Simulation summary

Q: What does r²SCAN+D4 give for a (010)-oriented orthorhombic TaCu$_{3}$Te$_{2}$Se$_{2}$ surface (Cmm2)?
A: The specific surface energy is 0.70 J m-2.

Q: What does PBE give for the (211) surface of Th (Fm-3m)?
A: The specific surface energy is 1.20 J m-2.